Simulation summary

| Formula | Space group | Case | Functional | Remark | Effective mass of electrons [m_0] |
|---|---|---|---|---|---|
| triclinic Sn₃GeS₆Se₂ | P1 | - | r2SCAN meta-GGA | - | 0.37 |
| Al6WO12 | R-3 | - | DFT (PBE) | doubtful | 6.26 |
| r-BN | R3m | sheet, 2 layers | rev-vdW-DF2 | - | 0.94 |
| rhombohedral ZnTlY₃AsP₃ | R3m | - | DFT (PBE) | - | 0.72 |
| rhombohedral Zr₄Lu₃LaO₁₄ | R3̄m | - | DFT (PBEsol) | - | 0.58 |
| hexagonal InS (indium(II) sulfide) | P6₃/mmc | nanosheet, layer count 1 | r²SCAN+D3(BJ) | - | 0.26 |
| orthorhombic In₂SeS | Pmn2₁ | - | DFT (PBE) | - | 0.33 |
| monoclinic AlScSi₂O₇ | C2 | - | r2SCAN meta-GGA | doubtful | 2.16 |